We ran r2SCAN+rVV10 on the reaction Mo(NtBu)2(NMe2)2 → Mo(NtBu)2(NMe2)* + NMe2* (Mo(NtBu)2(NMe2)2 = bis(tert-butylimido)bis(dimethylamido)molybdenum) at a full inhibitor layer of bis(dimethylamino)dimethylsilane (bound by SiMe2(NMe2)2 → SiC4H12N* + C2H6N*; 1.1 per nm²), less one molecule per cell, on clean TiN(100) (1.78 nm² cell) (remark: an unconfirmed saddle) and found that its Bader charge of the reacting Ti atom at the transition state is 1.92 e, its Bader charge of the reacting Mo atom at the transition state is 1.68 e and its Bader charge of the reacting N atom at the transition state is -1.12 e.

When gaseous Mg(OH)⁻ (singlet, anion of: hydroxomagnesium) is calculated with ωB97X-D3(BJ), the harmonic wavenumber (mode 1 of 3 in ascending order) is 260 cm-1, the harmonic wavenumber (mode 2 of 3 in ascending order) is 573 cm-1 and the harmonic wavenumber (mode 3 of 3 in ascending order) is 3934 cm-1.

We ran DFT-r2SCAN on Ta in hcp Ru at the symmetric tilt grain boundary with boundary plane (202̄1) and rotation axis [12̄10] (one solute atom per 0.72 nm²) (remark: only its sign was checked against measurements; the host has moments that may be an artifact) and found that its Rice-Wang change in the work of separation per solute atom (negative if embrittling) (solute left where the cleavage finds it) is 0.19 eV and its change in the work of separation per area (solute left where the cleavage finds it) is 0.04 J/m².

We ran r2SCAN+rVV10 on the ligand transfer F* + Zn(CH3)2 → CH3* + ZnF(CH3), which hands CH3 to a top Hf atom (originally bonded to 5 F and 3 O) on fluorinated monoclinic HfO2(-111), with 18.3 F per nm² (1.31 nm² cell) (remark: the starting site has a lower form; the surface is metastable, as it has a lower form) and found that its C-Hf distance at the transition state (a bond that the reaction forms) is 2.42 Å, its Zn-F distance at the transition state (a bond that the reaction forms) is 2.01 Å, its Zn-C distance at the transition state (a bond that the reaction breaks) is 2.18 Å, its F-Hf distance at the transition state (a bond that the reaction breaks) is 2.02 Å and its lower bound on the transition state's imaginary frequency is 44 cm-1.

We ran r2SCAN+rVV10 on wurtzite AlN with a nitrogen vacancy at a 180° domain wall on the (112̄0) plane (the armchair inversion boundary, charge +1, one defect per 107 Å² of wall) (remark: not checked against measurements; uncorrected for its images' field, which can attract the wall) and found that its binding energy to the wall (positive if they attract) is 0.225 eV and its size of its energy difference between the two domains is 0.000 eV.

When one NO molecule in hydrogenated amorphous silicon, with 10% H (modelled as H12Si108) (at one cell's bottleneck, centred 1.35 Å from the nearest atom of the undisturbed glass, closest contact O to H 2.09 Å) is calculated with rev-vdW-DF2 on r2SCAN+rVV10 geometries (remark: not checked against measurements; a learned potential made the glass; the search can miss sites where the gas takes an electron or reacts; for the intact gas, which may also react with the glass; the gas reacts beyond the saddle), the barrier to permeation (highest point of the easiest path through the glass, relative to the free gas) is 1.10 eV and the barrier to diffusion (highest point of the easiest path through the glass, relative to the lowest site) is 1.26 eV.

When the reaction Hf(OtBu)4 → Hf(OtBu)3* + OtBu* (Hf(OtBu)4 = tetrakis(tert-butoxo)hafnium) at a full inhibitor layer of butanethiol (bound by BuSH → C4H9S* + ½ H2; 6.1 per nm²), less one molecule per cell, on bare Cu(111) (1.48 nm² cell) is calculated with rev-vdW-DF2//r2SCAN+rVV10 (remark: not checked against measurements; a surface atom is drawn up, over an unknown barrier; from a constrained structure, not a true saddle), the transition-state energy (relative to the separated reactants) is 3.88 eV, the activation barrier (from the adsorbed state) is 4.62 eV and the shift of the transition-state energy by the inhibitor (inhibited less uninhibited surface, each at its best site) is 4.23 eV.

We ran ωB97M-V//PBE0-D3(BJ) on the gas-phase reaction AlH3 → AlH2 + H (remark: not checked against measurements) and found that its reaction enthalpy at 298 K is 359.7 kJ/mol.

When the reaction Ni(iPr-amd)2* → Ni(CH3CH(CH3)NC(CH3)NC(CH3)CH3)(iPr-amd)* + H* on Ni-terminated δ-Ni2Si(100) (axes b < a < c) (iPr-amd: N,N'-diisopropylacetamidinate) is calculated with optB88-vdW//rev-vdW-DF2 (remark: the same calculation in rev-vdW-DF2 missed its lab check; the barrier may be too low, as DFT didn't follow the whole path), the activation barrier from the adsorbed reactant is 0.97 eV and the energy of the transition state relative to the gas-phase reactant is -2.44 eV.

When interstitial O in amorphous In-Ga-Zn oxide (In:Ga:Zn = 1:2:1) (at a site where it rests at charge 0 as a peroxide ion, with O bonded to Zn at 2.03 Å, In at 2.17 Å, and O bonded to In at 2.18 Å, In at 2.25 Å, In at 2.52 Å) is calculated with HISS (remark: a learned potential made the glass; not checked against measurements, and a related check on crystals missed; one site in one model), the transition level below conduction band (0/-2) is 1.90 eV and the transition level above valence band (0/-2) is 1.73 eV.

When an O atom (bonded to 3 In; 2.67 Å from the defect) at interstitial H (charge -1; as a hydroxyl; nearest metals Ga at 2.4 Å, In at 2.7 Å, In at 2.7 Å, In at 2.8 Å and In at 2.8 Å) in a-InGaZnO (In:Ga:Zn = 2:1:1) is calculated with DFT-r2SCAN (remark: such values missed their lab check; a learned potential made the glass; metals trap two of the electrons, and in HSE06 such forms are almost never as stable as charge +1), the quadrupole coupling C_Q of ¹⁷O is 4.59 MHz and the field-gradient asymmetry η is 0.61.

We ran harmonic transition-state theory on rev-vdW-DF2 on the reaction CH3C(CH)CH* → CH3CCH* + CH* on Mo(321) (remark: this method missed its lab check on barriers) and found that its log10 of the forward rate constant in s⁻¹ (200 °C) is 5.3, its log10 of the forward rate constant in s⁻¹ (300 °C) is 6.7, its log10 of the forward rate constant in s⁻¹ (400 °C) is 7.6 and its log10 of the backward rate constant in s⁻¹ (300 °C, per site at unit coverages) is 1.2.

When the reaction of HBr with InCl₂(H₂O)–PH₂ (model compound for InP) that cleaves the In–P linkage in aqueous solution (3 further explicit waters, etchant at 1 mol/L, its parts already together, a path on which the metal first binds the new group) is calculated with r2SCAN-D4/SMD//B3LYP-D4 (remark: this method missed its lab check; includes the metal's uptake of water; the metal may hold too few waters), the Gibbs energy of the product complex relative to the separated reactants (25 °C) is -23.6 kJ/mol.

When the reaction C4H10O3P* + H2O → BuPO3H2 + OH* at a full inhibitor layer of butylphosphonic acid (bound by BuPO3H2 + OH* → PC4H10O3* + H2O; 0.7 per nm²) on methylated amorphous SiO2 (a model of SiOCH), with 2.8 Si-CH3 and 1.4 OH per nm² (1.45 nm² cell, gas at 10 Pa) is calculated with transition-state theory on optB88-vdW//r2SCAN+rVV10 (remark: r2SCAN+rVV10 missed its lab check on layers' densities and losses; one patch of a glass that a learned potential made; the adsorbed product is no minimum; the products lie above the transition state; the saddle covers only an earlier part of the step; the slab may have a lower form), the log10 of the net rate per site in s⁻¹, ignoring competing reactions (150 °C) is -2.1, the log10 of the net rate per site in s⁻¹, ignoring competing reactions (250 °C) is -1.6, the log10 of the net rate per site in s⁻¹, ignoring competing reactions (350 °C) is -1.2 and the log10 of the net rate per site in s⁻¹, ignoring competing reactions (450 °C) is -0.9.

We ran DFT-r2SCAN on Si (Fd-3m) doped with 0.781 at.% substitutional As (3.9×10²⁰ cm⁻³) (periodic array of neutral dopants, at the undoped r2SCAN lattice, no spin-orbit coupling) (remark: the same calculation in HSE06 missed its lab check) and found that its optical effective mass (undoped host with as many electrons in rigid bands) is 0.337 m_e and its unscreened plasma energy (undoped host with as many electrons in rigid bands) is 1.26 eV.

We ran rev-vdW-DF2//r2SCAN+rVV10 on the reaction OH* + MeSO3H → O3SMe* + H2O (surface group's replacement) on hydroxylated hexagonal La₂O₃(0001) with a surface OH concentration of 10.0 × 10¹⁴ cm⁻² (1.20 nm² cell) (remark: not checked against measurements; the product isn't quite the equation's) and found that its reaction energy (from the separated reactants to the separated products) is -1.49 eV, its reaction energy (from the separated reactants to the adsorbed products, before desorption) is -1.70 eV and its desorption energy of the gaseous product is 0.21 eV.

When the reaction benzotriazole → C6H4N3* + H* (by N-H scission) on amorphous Al₂O₃ surface with an OH density of 7.2 nm⁻² (1.11 nm² cell, gas at 10 Pa) is calculated with transition-state theory on r2SCAN+rVV10 (remark: this method missed its lab check on sticking probabilities; a higher saddle may lie on the way; includes a surface proton's move; one patch of a glass that a learned potential made; other bonds change too; the product can fall back, so it assumes a further step that takes 1 s; the slab has a lower form; with estimated vibrations), the log10 of the net rate per site in s⁻¹, ignoring competing reactions (150 °C) is -5.6, the log10 of the net rate per site in s⁻¹, ignoring competing reactions (250 °C) is -5.0, the log10 of the net rate per site in s⁻¹, ignoring competing reactions (350 °C) is -6.4 and the log10 of the net rate per site in s⁻¹, ignoring competing reactions (450 °C) is -7.6.

When a pair of neutral H and Ba atoms in vacuum (lowest electronic state found, head-on collision, by centre-of-mass energy) is calculated with scalar-relativistic LDA (remark: not checked against measurements), the distance of closest approach (at 1000 eV) is 0.2155 Å and the distance of closest approach (at 3000 eV) is 0.115 Å.

When a C atom (bonded to 3 H and C; C-C 1.52 Å; one of 2 alike) of gaseous 1,3-diisopropyltriazene (Htriaz) (isolated molecule) is calculated with PBEsol ΔSCF on r2SCAN+rVV10 geometries, the core-level C 1s binding energy (from the vacuum level, calibrated to one measured line) is 290.22 eV and the core-level C 1s binding-energy shift (relative to C bonded to 4 H in gaseous CH4) is -0.62 eV.

We ran harmonic transition-state theory on rev-vdW-DF2 on the elementary step *SiH₄ → *SiH₃ + *H on Si-terminated C54-TiSi₂(111) in the presence of 3.7 preadsorbed N(CH₃)₂ per nm² (1.36 nm² cell) (remark: this method missed its lab check on clean surfaces' barriers; an adsorbed state may be short-lived; it may split as it lands; the barrier may be far too high, as the top wasn't joined to the reactant; no saddle, as the path falls straight to the products) and found that its log10 of the forward rate constant in s⁻¹ (200 °C) is 5.4, its log10 of the forward rate constant in s⁻¹ (300 °C) is 6.2 and its log10 of the forward rate constant in s⁻¹ (400 °C) is 6.8.

When the aqueous equilibrium [PdCl2(H2O)2] + Cl⁻ ⇌ [PdCl3(H2O)]⁻ + H2O is calculated with PBE0-D3(BJ)/SMD//B3LYP-D4 with no outer waters (remark: the same calculation in ωB97M-V/SMD missed its lab check; the method's mean absolute error on like measurements is 8.8 log units), the log10 of the binding constant at 25 °C is 10.5.

We ran PBEsol on r2SCAN geometries on Ru migration by the vacancy mechanism in TaSi2 [P6222] (on Ta's site, paired with a vacancy of Ta) (remark: the same calculation in r2SCAN missed its lab check; an upper bound) and found that its activation energy of diffusion at a fixed vacancy concentration is 5.54 eV.

When tetragonal (P42/nmc) ZrO2 with Pr on 6.25% of the cation sites and compensating vacancies on 1.56% of the O sites (stress-free, one quasi-random Zr30Pr2O63 cell) is calculated with DFT-r2SCAN (remark: not checked against measurements), the shortest edge of the pseudocubic cell is 5.126 Å, the middle edge of the pseudocubic cell is 5.128 Å and the longest edge of the pseudocubic cell is 5.243 Å.

We ran PBEsol ΔSCF on r2SCAN+rVV10 geometries on a surface Rh atom (bonded to H and 9 Rh; level with the adsorbate-free surface's top heavy atom; one of 4 alike) beside reacted Si2H6 (split into H2Si2 (on Rh) and 4 × H (on Rh)) on clean Rh(111) surface (coverage 1.01 per nm²) (remark: its lab check passed, but had no case like this; other products may be lower) and found that its core-level Rh 3d5/2 binding energy (from the Fermi level, calibrated to one measured line) is 306.77 eV and its core-level Rh 3d5/2 binding-energy shift (relative to the substrate's own line) is -0.45 eV.